Within r2SCAN+U, tetragonal Ti₂Cu₂Gd₂CeCaBa₂O₁₄ (space group No. 99) is found to have a mean Bader basin volume (O) of 12.7 Å³.
rhombohedral Rh₄Zr₃Mg (space group No. 166) was studied in r²SCAN, where its mean Bader basin volume (Mg) equals 5.6 Å³, its mean Bader basin volume (Zr) equals 13.2 Å³ and its mean Bader basin volume (Rh) equals 23.0 Å³.